An O atom (bonded to 3 In at 2.08 to 2.26 Å) in amorphous InGaZnO4 of low density (5.24 g/cm³) (defect-free, quenched sample 5) was studied in r2SCAN with semicore states (remark: such values missed their lab check; a learned potential made the glass), where its ¹⁷O quadrupole coupling constant (C_Q) equals -2.18 MHz.